Calculated properties

Q: What does DFT-r2SCAN give for a (310) slab of tetragonal Mg$_2$NiIr$_5$B$_2$ in P4/mbm (outermost layer Ni$_2$Ir$_2$B$_2$, subsurface Mg)?
A: The vacuum work function is 4.8 eV.

Q: What does DFT-r2SCAN give for the (100) surface of Ni8N in Fm-3m (ending in Ni4N over 4 Ni)?
A: The vacuum work function is 5.1 eV.

Task: estimate the DFT-r2SCAN result for a (010) slab of orthorhombic Ta$_4$W$_3$Fe in Pmmm (outermost layer Ta$_2$W$_2$, subsurface Ta$_2$WFe).
Answer: vacuum work function 4.9 eV

Task: estimate the DFT-r2SCAN result for a (010) slab of orthorhombic La$_8$Nb$_7$O$_{22}$ in Ccc2 (outermost layer NbO$_2$, subsurface La$_2$O$_2$).
Answer: vacuum work function 2.1 eV

Q: What does DFT-r2SCAN give for a (010) slab of orthorhombic NiRu$_3$Al$_4$ in Pmmm (outermost layer Ru$_2$Al$_2$, subsurface NiRuAl$_2$)?
A: The vacuum work function is 4.8 eV.

Task: estimate the DFT-r2SCAN result for the (210) surface of Sc2Rh5AlB2 in P4/mbm (ending in Sc over Sc and Rh3Al).
Answer: vacuum work function 4.0 eV

Task: estimate the DFT-r2SCAN result for a (10$\bar{1}$1) slab of hexagonal Zr$_5$AlPb$_3$ in P6$_3$/mcm (outermost layer a half-occupied layer of Zr$_2$Al, subsurface Pb).
Answer: vacuum work function 3.8 eV

Q: What does DFT-r2SCAN give for a (111) slab of NaCl-type holmium monosulfide (outermost layer S, subsurface Ho)?
A: The vacuum work function is 5.2 eV.

Task: estimate the DFT-r2SCAN result for a (110) slab of orthorhombic Ti$_5$Si$_2$P$_2$ in Cmce (outermost layer TiP, subsurface TiP).
Answer: vacuum work function 4.0 eV

Task: estimate the DFT-r2SCAN result for a (110) slab of tetragonal Mg$_4$RhCu in I422 (outermost layer a half-occupied layer of Mg, subsurface Mg).
Answer: vacuum work function 3.5 eV

Task: estimate the DFT-r2SCAN result for a (0001) slab of rhombohedral Ti$_2$AlC in R3m (outermost layer Al, subsurface Ti).
Answer: vacuum work function 4.2 eV

Q: What does DFT-r2SCAN give for a (111) slab of half-Heusler MnRhSb (outermost layer Sb, subsurface Rh)?
A: The vacuum work function is 4.7 eV.

Task: estimate the DFT-r2SCAN result for the (100) surface of ZrCuSi2 in P4/nmm (ending in ZrCuSi2 over ZrCuSi2).
Answer: vacuum work function 4.4 eV

Task: estimate the DFT-r2SCAN result for the (001) surface of EuAl3(BO3)4 in C2 (ending in O over O and Al).
Answer: vacuum work function 6.8 eV

Q: What does DFT-r2SCAN give for a (100) slab of cubic PrNi$_4$Cd in F$\bar{4}$3m (outermost layer 2 Ni, subsurface Pr)?
A: The vacuum work function is 4.1 eV.

Task: estimate the DFT-r2SCAN result for a (110) slab of tetragonal V$_8$Zn in I4/mmm (outermost layer 3 V, subsurface 3 V).
Answer: vacuum work function 4.7 eV